When the (110) surface plane of tetragonal Fe-Co-Ni compound Fe3CoNi [P4mm, tetragonal] (5.2 Å slab) is calculated with vdW-DF-C09 (remark: doubtful: it includes the strain energy of another functional's geometry), the surface energy is 3.2 J/m^2.
When the (100) surface plane of orthorhombic SrS3 (strontium sulfide) [Aea2, orthorhombic] (16.9 Å slab) is calculated with r²SCAN, the surface energy is 0.3 J/m^2.
When the (001) surface plane of orthorhombic Nb-Au compound NbAu2 [Cmcm, orthorhombic] (12.0 Å slab) is calculated with DFT-LDA (remark: doubtful: it includes the strain energy of another functional's geometry), the surface energy is 1.6 J/m^2.
When the (110) surface of SrAg2Te2 [C2/c] (9.7 Å film) is calculated with r²SCAN, the surface energy is 0.3 J/m^2.
We ran HSEsol on the (11-20) surface plane of NiAs-type BaO [P6_3/mmc, hexagonal] (11.2 Å slab) (remark: doubtful: it includes the strain energy of another functional's geometry) and found that its surface energy is 0.6 J/m^2.
When the (100) surface of WRu3 [I4/mmm] (3.8 Å film) is calculated with optB88-vdW (remark: doubtful: it includes the strain energy of another functional's geometry), the surface energy is 3.2 J/m^2.
When the (100) surface plane of orthorhombic In5Ge (indium germanide) [Cmmm, orthorhombic] (10.6 Å slab) is calculated with GGA-PBEsol, the surface energy is 0.4 J/m^2.
We ran GGA-PBEsol on the (010) surface plane of orthorhombic PbSnS2 (lead tin sulfide) [Pmmn, orthorhombic] (8.8 Å slab) and found that its surface energy is 0.3 J/m^2.